{"compound": "Mg₂Ag₈Zn", "space_group": "Imm2", "method": "r²SCAN", "interband contribution to ε_2 at 3 eV": 4.1, "interband contribution to ε_2 at 5 eV": 3.2}
{"compound": "NaMn2Cl6", "space_group": "C2/m", "method": "r2SCAN+U", "enthalpy of formation [eV atom⁻¹]": -1.56}
{"compound": "CsRb₂AlAs₂", "space_group": "Ibam", "method": "r2SCAN+rVV10", "hull distance [meV atom⁻¹]": 36, "cohesion energy [eV atom⁻¹]": 2.68, "mass per unit volume [g/cm3]": 3.79}
{"compound": "GaCrRuO6", "space_group": "P42nm", "method": "r2SCAN+U shifted to the HSE06 gap", "calculated absorption onset relative to the band gap [eV]": 0.02, "energy at which direct absorption first reaches 10 per micrometre [eV]": 1.92, "coefficient of direct absorption for 589 nm light [per μm]": 54, "ideal solar conversion efficiency of a 0.5 micron thick PV cell without phonon-assisted absorption [%]": 24.7}
{"compound": "Sc₄GeSiC₂", "space_group": "P6̄m2", "method": "r²SCAN", "real part of the dielectric constant at a wavelength of 633 nm": -2.5, "Im(ε) at 633 nm": 17}
{"compound": "BaPtSb₂", "space_group": "Cmcm", "method": "r2SCAN+rVV10", "remark": "metallic, and in good metals electrons carry most of the heat", "bulk/shear modulus ratio": 2.30, "longitudinal elastic wave velocity (v_l) [km s⁻¹]": 3.59, "transverse acoustic velocity [km s⁻¹]": 1.88, "mean sound speed [km s⁻¹]": 2.11, "T_Debye [K]": 207, "minimal lattice thermal conductivity (k_min) [W/mK]": 0.45}
{"compound": "NiV2S4", "space_group": "Fd-3m", "method": "r²SCAN", "magnetic moment on the nickel atom [μ_B]": -0.95, "magnetic moment on the vanadium atom [μ_B]": 1.51, "magnetic moment on the sulfur atom [μ_B]": -0.11}
{"compound": "NiCu3Au4", "space_group": "Pmmm", "method": "r²SCAN", "average volume per atom [Å3/atom]": 14.3}
{"compound": "Cs2LiAlBi2", "space_group": "Ibam", "method": "r2SCAN with spin–orbit coupling", "r2SCAN band gap with spin-orbit coupling [eV]": 0.62}
{"compound": "Ce₆Mg₂₃C", "space_group": "Fm3̄m", "method": "r²SCAN", "unscreened plasma energy of the conduction electrons [eV]": 1.69, "lowest plasmon energy [eV]": 10.99, "localized surface plasmon resonance quality factor −ε_1/ε_2 at 633 nm": 0.56, "solar-weighted absorptance of an optically thick sample [%]": 32, "T_vis of a 10 nm film [%]": 24, "mean imaginary dielectric constant ε₂ due to interband transitions at wavelengths of 800 to 2500 nm": 59}
{"compound": "BaCu₃S₃", "space_group": "R3̄", "method": "r²SCAN", "enthalpy of formation [eV atom⁻¹]": -0.84}
{"compound": "Sr₂Au₇Zn", "space_group": "P4̄m2", "method": "r²SCAN", "worst-axis ρ_0λ [×10⁻¹⁶ Ω m²]": 20.2}
{"compound": "Y2MgCu2", "space_group": "P4/mbm", "method": "r²SCAN", "Cu-site V_zz [×10²¹ V/m²]": 4.16, "EFG asymmetry parameter η at the Cu site": 0.45, "absolute value of eQV_zz/h at the copper nucleus [MHz]": 22.1, "frequency of the uppermost Cu NQR line [MHz]": 11.4}
{"compound": "SrAsP2", "space_group": "C2/m", "method": "r²SCAN", "enthalpy of formation [eV atom⁻¹]": -0.73}
{"compound": "avogadrite (KBF₄)", "space_group": "Pnma", "method": "r2SCAN with spin–orbit coupling", "magnitude of the valence-band spin splitting [meV]": 0.00, "valence-band spin-splitting coefficient α [eV Å]": 0.00, "spin splitting Δ_CB [meV]": 0.00, "spin-splitting coefficient α_CB [eV Å]": 0.00}
{"compound": "SrYAu2Ge2", "space_group": "P-3m1", "method": "r²SCAN", "per-atom electron population of the occupied Ge(4p) states": 3.5, "normalized first moment of the occupied Ge 4p projected density of states about E_F [eV]": -2.27}
{"compound": "CsCePdCl₆", "space_group": "C2", "method": "r2SCAN+U", "⟨V_Bader⟩(Cs) [Å³]": 39.1, "⟨V_Bader⟩(Ce) [Å³]": 20.7, "⟨V_Bader⟩(Pd) [Å³]": 18.2, "⟨V_Bader⟩(Cl) [Å³]": 32.6}
{"compound": "SrWO₄", "space_group": "P2₁/c", "method": "r²SCAN", "closest W–O contact distance [Å]": 1.77, "closest Sr–O contact distance [Å]": 2.55}
{"compound": "ZrPd", "space_group": "Pmma", "method": "r²SCAN", "closest Zr–Pd contact distance [Å]": 2.85}
{"compound": "Y₂Pd₃PtIn₂", "space_group": "P3m1", "method": "r²SCAN", "calculated energy gap [eV]": 0.00}
{"compound": "Hf₂W₂C₃", "space_group": "C2/m", "method": "r²SCAN", "enthalpy of formation [eV atom⁻¹]": -0.58}
{"compound": "Sr₇Mg", "space_group": "Fm3̄m", "method": "r²SCAN", "average volume per atom [Å3/atom]": 52.0}
{"compound": "CaHf₄N₅", "space_group": "R3̄m", "method": "r²SCAN", "C11 [GPa]": 449, "C12 [GPa]": 131, "C13 [GPa]": 131, "C33 [GPa]": 431, "C44 [GPa]": 165, "C14 [GPa]": 28.0}
{"compound": "Ag5ClF4", "space_group": "I4/m", "method": "r²SCAN", "average volume per atom [Å3/atom]": 15.9}